{"formula": "4H-silicon carbide", "case": "diffusion of Si-site Sb via Si vacancies, 2- charge state, unpaired electrons: 1", "xc": "RPA+ on r2SCAN's orbitals", "remark": "The program warned of lost_moment; this method missed its lab check", "migration energy (at least along the [1 2 0] direction) [eV]": 2.73}